Computed values

| Compound | Space group | Functional | Result |
|---|---|---|---|
| HfTiO4 | P21/c | DFT-r2SCAN | ε_∞ 5.22; minimum optical phonon frequency at q = 0 100 1/cm; highest zone-centre phonon wavenumber with the longitudinal-optical (LO) correction 866 1/cm; average frequency of the IR-active modes 227 1/cm; smallest principal static dielectric constant 17.3 |
| orthorhombic B2Ba3FLiNb2O11 | #44 | DFT-r2SCAN | ε_∞ 3.79; minimum optical phonon frequency at q = 0 10 1/cm; highest zone-centre phonon wavenumber with the longitudinal-optical (LO) correction 1405 1/cm; lowest polar transverse optical phonon frequency ω_TO 10 1/cm |
| In5SnIrSi2O8S | I4 | r2SCANh | ε_∞ 6.01; minimum optical phonon frequency at q = 0 -73 1/cm; highest zone-centre phonon wavenumber with the longitudinal-optical (LO) correction 928 1/cm |
| monoclinic B2O47Si18Zn8 | #5 | DFT-r2SCAN | ε_∞ 2.39; minimum optical phonon frequency at q = 0 28 1/cm; highest zone-centre phonon wavenumber with the longitudinal-optical (LO) correction 1433 1/cm |